Simulation summary

[GeCl₂(OH)]⁻ dissolved in water, singlet trigonal-pyramidal species | B3LYP-D4/C-PCM with no outer waters | O-H bond distance (most positive H): 0.971 angstrom | zero-point energy: 37.3 kJ/mol | co-ordination number of the germanium centre: 3
Nb(NH₂)F₄ + NH₃ → Nb(NH₂)₂F₃ + HF (gas-phase protonolysis) | transition-state theory with Eckart tunneling on CCSD(T)//ωB97X-D3(BJ) (remark: the same calculation in ωB97M-V missed its lab check on rates; its basis overbinds saddles with such heavy atoms, so the barrier is probably too low) | base-10 logarithm of the limiting high-pressure rate constant k_∞ in cm³ molecule⁻¹ s⁻¹ at 100 °C: -21.0 | base-10 logarithm of the limiting high-pressure rate constant k_∞ in cm³ molecule⁻¹ s⁻¹ at 200 °C: -19.3 | base-10 logarithm of the limiting high-pressure rate constant k_∞ in cm³ molecule⁻¹ s⁻¹ at 300 °C: -18.2 | base-10 logarithm of the limiting high-pressure rate constant k_∞ in cm³ molecule⁻¹ s⁻¹ at 400 °C: -17.4
amorphous In-Ga-Zn oxide (In:Ga:Zn = 5:1:6), Zn atom (bonded to 4 O; to 5 O without the defect; 3.71 Å from the defect) at an O vacancy (charge +2; the missing O was bonded to 4 Zn; nearest metals Zn at 2.0 Å, Zn at 2.1 Å, Zn at 2.1 Å, Zn at 2.3 Å and Ga at 3.3 Å) | r²SCAN (remark: such values missed their lab check; a learned potential made the glass; the sign means little, as η is near 1) | C_Q(⁶⁷Zn): 15.8 MHz | EFG asymmetry parameter η: 0.90
m-Hf₀.₅Zr₀.₅O₂ (space group P21/c) with substitutional Al at 6.25% of cation sites and Cl at 3.12% of anion sites, unstressed, disorder represented by a single Hf₁₅Zr₁₅Al₂O₆₂Cl₂ quasirandom cell | r²SCAN+rVV10 | ECN of Al: 5.1 | average bond length l_av of Al: 1.914 angstrom | ECN of Hf: 6.5 | average bond length l_av of Hf: 2.122 angstrom | ECN of Zr: 6.4 | average bond length l_av of Zr: 2.136 angstrom
ZnTe (F-43m), interstitial H, charge -1, C2v symmetry, local vibrational mode: the highest of 4, an asymmetric Zn-H-Zn stretch | RPBE at r²SCAN's lattice | harmonic mode frequency ω (64-site supercell, Brillouin zone sampled at one point): 1307 cm^-1
ordered Hf₀.₅Zr₀.₅O₂ (P-1), Ag at the Zr position, ordered alloy | DD-RSH-CAM | PL band width W(300 K) for hole capture by the -3 state: 0.70 eV
CH₄ on hydroxyl-covered monoclinic ZrO₂ (-111) with μ1-OH, bridging OH and H₂O densities of 2.3, 2.3 and 2.3 nm⁻², respectively, not dissociated, surface concentration 0.75E14 cm-2 | r²SCAN+rVV10 | E_def,surf: 0.01 eV | adsorbate deformation energy: 0.00 eV | ΔE_int of the deformed adsorbate and slab: -0.26 eV | non-local van der Waals contribution to the adsorption energy: -0.14 eV | change in zero-point energy upon adsorption: 0.03 eV | ω_max of the adsorbate (harmonic): 3149 cm^-1
an extra La atom in amorphous MgSiO3, charge 0, mean over cells' lowest sites | r²SCAN+rVV10 on r²SCAN geometries (remark: not checked against measurements; a learned potential made the glass; charge or spin leaves the guest in some cells; the glass settled further in some cells) | solution energy referenced to bulk La: -0.38 eV | solution energy relative to a free lanthanum atom: -4.59 eV
a-In–Ga–Zn–O with cation ratio In:Ga:Zn = 2:1:1, O atom (neighbours Zn at 1.97 Å (which has 4 O), In at 2.09 Å (5 O), In at 2.16 Å (4 O), In at 2.39 Å (6 O); 3.8 Å from the defect) at an O vacancy (charge +1; the missing O was bonded to 2 In, 1 Ga and 1 Zn; nearest metals Ga at 2.2 Å, Zn at 2.2 Å, In at 2.4 Å, In at 2.7 Å and In at 3.2 Å) | HSE06 on r²SCAN geometries (remark: not checked against measurements; a learned potential made the glass; this form is never the stable one in HSE06) | ¹⁷O isotropic hyperfine coupling constant: -109 MHz | principal ¹⁷O hyperfine coupling constant of smallest magnitude: -86.0 MHz | intermediate-magnitude ¹⁷O A-tensor principal component: -87.0 MHz | largest-magnitude principal value of the ¹⁷O hyperfine tensor: -154 MHz
ZrSiO4 (I41/amd), P on Si's site next to interstitial H, charge -1, spin 1/2, about C1 symmetry, nucleus: P with 1 H at 1.38 Å and 4 O at 1.58 to 1.71 Å, part of the defect, 3.83 Å from the atom with the most spin | HSE06 (remark: this charge is never the stable one) | spin density integrated over the atom's Voronoi cell: 0.007 electrons | local p-channel spin population (PAW-sphere projection): 0.003 electrons | N_d↑ − N_d↓ in the atom's PAW sphere: 0.003 electrons
bare Ge(100) in the p(2×2) buckled-dimer reconstruction, C atom (bonded to 2 O and C, and to Ge of the surface) of intact adsorbed CF3COOH, surface coverage 0.78 nm⁻² | PBEsol ΔSCF on r²SCAN+rVV10 geometries (remark: not checked against measurements) | C 1s BE shift (reference: C attached to C and 2 O in CF₃COOH vapor): -4.69 eV
monoclinic boron carbide (B₄C) (Cm), Sn at the C position, at the 2a Wyckoff position with 6 B nearest neighbours, average distance 1.74 Å | HSE06 | most positive thermodynamically stable charge state: 1 e
Si(001)-(2×1):H surface (termination intact outside the sites involved), band of the symmetric Ge-H stretch of GeH3 bonded to Sn (one mode per cell) at the reacting site after the step Ge2H6(g) → GeH3* + GeH3* (at the two atoms of one dimer (bare Si and bare Sn)), 2.4 nm² supercell | PBEsol (remark: not checked against measurements; the product may have lower forms) | infrared intensity I_⊥ (per cell, field perpendicular to the surface plane): 33 km/mol
gaseous ReO2(OMe), name: methoxodioxorhenium | G0W0@ωB97X-D3(BJ)//ωB97X-D3(BJ) (remark: not checked against measurements) | ionization energy of occupied level 1, counted from the highest, degenerate levels grouped: 9.0 eV | ionization energy of occupied level 2, counted from the highest, degenerate levels grouped: 11.8 eV | ionization energy of occupied level 3, counted from the highest, degenerate levels grouped: 12.3 eV | ionization energy of occupied level 4, counted from the highest, degenerate levels grouped: 13.2 eV | ionization energy of occupied level 5, counted from the highest, degenerate levels grouped: 13.6 eV | ionization energy of occupied level 6, counted from the highest, degenerate levels grouped: 13.9 eV
reaction SiHCl3* → SiHCl2* + Cl* on Si-terminated IrSi(011) (axes b < a < c) precovered with 7.6 Cl per nm², 1.57 nm² surface supercell | r²SCAN+rVV10//rev-vdW-DF2 (remark: the same calculation in rev-vdW-DF2 missed its lab check on clean surfaces' barriers; the layer rearranges into a higher form than its reference, and a lower one may exist) | transition-state energy relative to the adsorbed reactant: 1.73 eV | energy of the activated complex relative to the reactant in the gas phase: 1.41 eV
OH on Se's site in free-standing monolayer GeSe (puckered) | HSE06 | maximum stable defect charge q_max: 1 e | most negative thermodynamically stable charge: -1 e
gaseous Cr(CO)4(PH3), name: tetracarbonyl(phosphine)chromium | ωB97M-V without VV10//ωB97X-D3(BJ) (remark: not checked against measurements) | isotropic static electronic polarizability: 18.8 Å^3
cubic diamond (carbon), substitutional I atom, using elemental reference phases for the atomic chemical potentials | r²SCAN with HSE06 band edges (remark: not checked against measurements) | formation energy with the Fermi level at midgap: 23.42 eV | defect charge state q (E_F at midgap): 1 e
cubic gold (Au) (Fm-3m), free-standing (111) slab, 1.19 nm thick,, 5 atomic layers thick, top surface covered by an ordered fluorine overlayer at 6.8 atoms nm⁻², T = 300 K, current ∥ [1-21] | PBEsol + non-self-consistent spin-orbit coupling on rescaled r²SCAN geometries (remark: not checked against measurements) | Sharvin conductance per width G_Sh/W at a Fermi-level offset of -0.2 eV: 11.4 G₀/nm | Sharvin conductance per width G_Sh/W at a Fermi-level offset of -0.1 eV: 11.0 G₀/nm | Sharvin conductance per width G_Sh/W at a Fermi-level offset of +0.1 eV: 11.4 G₀/nm | Sharvin conductance per width G_Sh/W at a Fermi-level offset of +0.2 eV: 11.4 G₀/nm
missing nitrogen atom with 2 added hydrogen atoms near the GaN(0001)/Al₂O₃ interface, 6.2 Å deep in GaN, interface 2, N-face (000-1) GaN/Al₂O₃ | HSE06 (remark: one site in one model) | net spin moment, q = 0: 1 μB | max. Hirshfeld spin per atom (Ga, q = 0): 0.17 μB
GeH4 adsorbed on bare Cu(100), coverage 0.99 per nm², reacted: split into GeH3 (on Cu) and H (on Cu), 1 Ge-H bond opened | vdW-DF2 | shortest H(adsorbate)-Cu(surface) bond length: 1.66 angstrom
gaseous Ru(CO)(PH3), name: carbonyl(phosphine)ruthenium | binary-encounter-Bethe (BEB) theory on G0W0 levels//ωB97X-D3(BJ) (remark: not checked against measurements; a ground state's spin is unsure) | 8 eV total electron ionisation (EI) cross-section: 0.340 Å² | 10 eV total electron ionisation (EI) cross-section: 1.64 Å² | 12 eV total electron ionisation (EI) cross-section: 2.94 Å² | 15 eV total electron ionisation (EI) cross-section: 4.90 Å² | 20 eV total electron ionisation (EI) cross-section: 8.42 Å² | 30 eV total electron ionisation (EI) cross-section: 12.9 Å²
the aqueous cleavage of the Si-Si bond of Si(SiH3)3-SiH3 (a cluster model of silicon) by HF2⁻ with NH4⁺, 3 further explicit waters, etchant at 1 mol/L, its parts already together, direct path with no adduct | ωB97M-V/SMD//B3LYP-D4 (remark: this method missed its lab check) | gas-phase electronic term ΔE‡_gas of the Gibbs energy of activation at 25 °C: 102.0 kJ/mol | continuum solvation contribution to the Gibbs energy of activation at 25 °C: -24.3 kJ/mol | zero-point energy contribution to the Gibbs free energy of activation at 25 °C: 3.3 kJ/mol | thermal enthalpy contribution to ΔG‡ at 25 °C: 0.6 kJ/mol | −TΔS contribution to ΔG‡ at 25 °C: 54.1 kJ/mol
aq. reaction producing H₂O + AlCl₂(OAsH₂)(H₂O) from H₂O₂ + AlCl₂(AsH₂)(H₂O), solutes in molecular (undissociated) form, 1 M in pure water, implicit solvation only | DLPNO-CCSD(T)/CBS//B3LYP-D4 plus ωB97M-V/SMD solvation (remark: checked against only a few measurements) | Gibbs free energy change for the reaction at 25 °C: -402.1 kJ/mol
pristine Rh(111), band of the skeletal bend at B bonded to two F and two Rh (mixed with the symmetric B-F stretch of F bonded to B; the higher in wavenumber of 2 such; one mode per cell) at the reacting site before the step F* + BF2* → BF3 (earlier: BF3 dissociates at its bond to F), 1.0 nm² supercell | rev-vdW-DF2 (remark: not checked against measurements) | infrared intensity I_⊥ (per cell, field perpendicular to the surface plane): 14 km/mol
bare InP(110), etch step CH3Cl(g) → CH3 (on 1 P) + Cl (on 1 In) (CH3Cl breaking its C-Cl bond), 1.47 nm² cell | r²SCAN+rVV10 (remark: not checked against measurements) | barrier height measured from the adsorbed state: 0.54 eV | transition-state energy relative to the separated reactants: -0.05 eV | backward reaction barrier: 1.78 eV
a-In–Ga–Zn–O with cation ratio In:Ga:Zn = 1:1:2, Ga atom (bonded to 4 O; 2.92 Å from the defect) at interstitial H (charge +1; as a hydroxyl; nearest metals Ga at 2.5 Å, In at 2.6 Å, In at 2.7 Å, Ga at 2.9 Å and Zn at 3.0 Å) | LAK on r²SCAN geometries (remark: such values missed their lab check; a learned potential made the glass; the sign means little, as η is near 1) | ⁷¹Ga C_Q: -11.3 MHz
hexagonal tantalum mononitride (TaN) (P-62m), vacancy-assisted Co migration, substitutional on the Ta site, paired with V_Ta | RPBE on r²SCAN geometries (remark: not checked against measurements; a lower path may be missing; activation energies built on it missed their lab check) | activation energy for migration in the [001] direction: 3.04 eV | highest transition-state energy among the impurity hops, referenced to the ground-state impurity–vacancy complex: 1.07 eV
otherwise clean Si(001)-2×1, with its top layer of Ge, reaction Si2H5* → SiH(SiH3)* + H* (decomposition of an adsorbed fragment; the group's H moves to a surface Ge atom that is two bonds from its site, and its Si atom bonds to a surface Ge atom that is two bonds from its site) at the two atoms of one dimer (Ge-Si2H5 and Ge-H), 2.36 nm² cell | HSE06-D3(BJ)//r²SCAN+rVV10 (remark: not checked against measurements; a state with two lone dangling bonds may have a lower, spin-polarized form; the reference surface relaxed to a lower form) | energy of the products relative to the reactants: 0.25 eV
reaction Ru(Me-amd)2(CO)2* → Ru(Me-amd)(CO)2* + Me-amd* on Ru(0001) precovered with 1.3 Me-amd per nm², 1.59 nm² cell, Me-amd: N,N'-dimethylacetamidinate | optB88-vdW//rev-vdW-DF2 (remark: the same calculation in rev-vdW-DF2 missed its lab check on clean surfaces' barriers; the search may have missed a lower arrangement of the layer; the clean surface was searched harder than the layer; it binds differently on the clean surface) | change in apparent activation energy relative to the clean surface, both measured from the gas phase: 0.40 eV
SiH(NMe2)3 adsorbed on bare In0.5Ga0.5As(110), not dissociated, surface concentration 0.69E14 cm-2 | r²SCAN+rVV10 (remark: the alloy is an ordered stand-in) | q_ads (Bader, net): 0.04 e | adsorbate-induced shift of the vacuum level: -0.93 eV
reaction SiCl* → Cl* + Si* on Ni-terminated δ-Ni2Si(100) (axes b < a < c) precovered with 3.8 SiCl per nm², 1.05 nm² surface supercell | harmonic transition-state theory on rev-vdW-DF2 (remark: this method missed its lab check on clean surfaces' barriers) | log₁₀ of the forward rate constant k_f (s⁻¹) at 200 °C: 5.9 | log₁₀ of the forward rate constant k_f (s⁻¹) at 300 °C: 7.0 | log₁₀ of the forward rate constant k_f (s⁻¹) at 400 °C: 7.9 | 300 °C reverse rate constant per site at unit coverages, log10(k/s⁻¹): 8.3